{"formula": "orthorhombic In2Ga3P3Te3", "sg": "#25", "xc": "PBEsol", "remark": "without LO-TO splitting", "highest-frequency Γ mode without LO–TO splitting [cm⁻¹]": 360}
{"formula": "rhombohedral Bi", "sg": "R-3m", "case": "+3% uniaxial strain along [1-100]", "xc": "HSE12s", "remark": "without LO-TO splitting", "highest-frequency Γ mode without LO–TO splitting [cm⁻¹]": 114, "expt.": "unstrained Bi (rhombohedral, R-3m): highest zone-centre phonon = 90 cm⁻¹ (single crystal, 300 K, Raman scattering)"}
{"formula": "TmBi2O4Br", "sg": "P4/mmm", "case": "+1.5% biaxial strain in the (001) plane", "xc": "r2SCAN", "net magnetization [μB/atom]": 0.25}
{"formula": "orthorhombic CuSi", "sg": "#71", "xc": "HSE06", "lowest zone-center optical phonon frequency (negative if imaginary) [cm⁻¹]": 66.66}
{"formula": "monoclinic NaAuS3", "sg": "#15", "xc": "r2SCAN", "mh* (harmonic average over directions) [m_0]": 1.116}
{"formula": "Lu2S3", "sg": "Pnma", "xc": "r2SCAN+D3(BJ)", "lowest zone-center optical phonon frequency (negative if imaginary) [cm⁻¹]": 47.25}
{"formula": "orthorhombic HfVZnGa", "sg": "#22", "xc": "optB88-vdW", "near-Fermi-level density of states (DOS, window half-width ≈ 0.4 eV) [states/eV per atom]": 0.728}
{"formula": "Ag2Al", "sg": "Cmmm", "xc": "LDA", "lowest zone-center optical phonon frequency (negative if imaginary) [cm⁻¹]": 71.62}